In experiments on bulk AlAs (cubic, F-43m), the smallest direct gap is 2.95 eV. PBE0@PBE gives the aluminium arsenide (1 1 0) surface (6.1 Å film) a calculated E_g (direct) of 1.908 eV.

HSE06@PBE predicts that a sheet of NaLiNb2Br12 (Pc) (2 layers) has a calculated E_g (direct) of 2.777 eV.